Simulation summary

Task: estimate the r2SCAN result for Fe<sub>2</sub>SeS<sub>3</sub> (Pm, no. 6).
Answer: mean Bader charge (Fe) 0.76 e, mean Bader charge (Se) -0.16 e and mean Bader charge (S) -0.46 e

Task: estimate the r2SCAN result for SrNiAl4 (Cmcm).
Answer: mean Bader charge (Sr) 1.20 e, mean Bader charge (Ni) -3.31 e and mean Bader charge (Al) 0.53 e

Q: What does r2SCAN give for La2NiGe3 (P6/mmm)?
A: The mean Bader charge (La) is 1.50 e, the mean Bader charge (Ni) is -0.59 e and the mean Bader charge (Ge) is -0.80 e.

Task: estimate the r2SCAN result for HfFe<sub>4</sub>Sb (F-43m, no. 216).
Answer: mean Bader charge (Hf) 1.43 e, mean Bader charge (Fe) -0.24 e and mean Bader charge (Sb) -0.48 e

Task: estimate the r²SCAN+rVV10 result for Sr<sub>8</sub>Bi<sub>4</sub>OF<sub>2</sub> (I4/mmm, no. 139).
Answer: mean Bader charge (Sr) 1.43 e, mean Bader charge (Bi) -2.01 e, mean Bader charge (O) -1.55 e and mean Bader charge (F) -0.92 e

Q: What does r2SCAN give for Sc<sub>2</sub>MnRu<sub>5</sub>Si<sub>2</sub> (P4/mbm, no. 127)?
A: The mean Bader charge (Sc) is 1.63 e, the mean Bader charge (Mn) is 0.63 e, the mean Bader charge (Ru) is -1.03 e and the mean Bader charge (Si) is 0.63 e.

Task: estimate the r2SCAN result for Y<sub>3</sub>Co<sub>8</sub>Ga (R3m, no. 160).
Answer: mean Bader charge (Y) 1.50 e, mean Bader charge (Co) -0.54 e and mean Bader charge (Ga) -0.19 e

Task: estimate the r2SCAN result for Y3Sc3IrGe2 (Amm2).
Answer: mean Bader charge (Y) 1.53 e, mean Bader charge (Sc) 1.35 e, mean Bader charge (Ir) -3.82 e and mean Bader charge (Ge) -2.41 e

Q: What does r2SCAN give for Ta4WIr5 (P4/mmm)?
A: The mean Bader charge (Ta) is 1.27 e, the mean Bader charge (W) is 0.96 e and the mean Bader charge (Ir) is -1.21 e.

Q: What does r2SCAN give for LaPd<sub>6</sub>In (P4/mmm, no. 123)?
A: The mean Bader charge (La) is 1.46 e, the mean Bader charge (Pd) is -0.38 e and the mean Bader charge (In) is 0.84 e.

Task: estimate the r2SCAN result for PtAg<sub>2</sub>Au<sub>4</sub> (C2/m, no. 12).
Answer: mean Bader charge (Pt) -0.16 e, mean Bader charge (Ag) 0.24 e and mean Bader charge (Au) -0.08 e

Q: What does r²SCAN+U give for Zn<sub>3</sub>Cr<sub>3</sub>O<sub>8</sub> (R-3m, no. 166)?
A: The mean Bader charge (Zn) is 1.36 e, the mean Bader charge (Cr) is 1.93 e and the mean Bader charge (O) is -1.23 e.

Task: estimate the r2SCAN result for BaSeO<sub>4</sub> (P2<sub>1</sub>/c, no. 14).
Answer: mean Bader charge (Ba) 1.71 e, mean Bader charge (Se) 2.97 e and mean Bader charge (O) -1.17 e

Task: estimate the r²SCAN+rVV10 result for Tl2HgSnTe4 (I-42m).
Answer: mean Bader charge (Tl) 0.49 e, mean Bader charge (Hg) 0.17 e, mean Bader charge (Sn) 0.80 e and mean Bader charge (Te) -0.49 e

Task: estimate the r2SCAN result for Y<sub>4</sub>BSe<sub>2</sub>S (I-4m2, no. 119).
Answer: mean Bader charge (Y) 1.75 e, mean Bader charge (B) -2.29 e, mean Bader charge (Se) -1.54 e and mean Bader charge (S) -1.61 e

Task: estimate the r2SCAN result for MgAu3Al (Pmmm).
Answer: mean Bader charge (Mg) 1.62 e, mean Bader charge (Au) -1.23 e and mean Bader charge (Al) 2.06 e

Task: estimate the r²SCAN+rVV10 result for BaCaBi<sub>3</sub> (Pnna, no. 52).
Answer: mean Bader charge (Ba) 1.24 e, mean Bader charge (Ca) 1.39 e and mean Bader charge (Bi) -0.88 e

Q: What does r2SCAN give for Y2RuPtC (P4/mmm)?
A: The mean Bader charge (Y) is 1.81 e, the mean Bader charge (Ru) is -0.30 e, the mean Bader charge (Pt) is -1.75 e and the mean Bader charge (C) is -1.57 e.

Task: estimate the r²SCAN+U result for CaCuMg<sub>14</sub>O<sub>16</sub> (Pmmm, no. 47).
Answer: mean Bader charge (Ca) 1.48 e, mean Bader charge (Cu) 1.16 e, mean Bader charge (Mg) 1.74 e and mean Bader charge (O) -1.69 e

Q: What does r2SCAN give for Ti<sub>5</sub>ZnGa<sub>4</sub> (P4/mmm, no. 123)?
A: The mean Bader charge (Ti) is 0.97 e, the mean Bader charge (Zn) is -0.99 e and the mean Bader charge (Ga) is -0.97 e.

Q: What does r2SCAN give for Sc3Rh2Zn (P4/mmm)?
A: The mean Bader charge (Sc) is 1.54 e, the mean Bader charge (Rh) is -1.72 e and the mean Bader charge (Zn) is -1.18 e.

Task: estimate the r2SCAN result for Zr2IrAu (Amm2).
Answer: mean Bader charge (Zr) 1.74 e, mean Bader charge (Ir) -1.84 e and mean Bader charge (Au) -1.64 e

Task: estimate the r2SCAN result for Hf<sub>2</sub>TiNi<sub>4</sub>Ge<sub>4</sub> (Immm, no. 71).
Answer: mean Bader charge (Hf) 1.66 e, mean Bader charge (Ti) 1.37 e, mean Bader charge (Ni) -0.45 e and mean Bader charge (Ge) -0.72 e

Task: estimate the r2SCAN result for SrCa<sub>2</sub>Cu<sub>2</sub> (P4/mbm, no. 127).
Answer: mean Bader charge (Sr) 0.67 e, mean Bader charge (Ca) 1.23 e and mean Bader charge (Cu) -1.57 e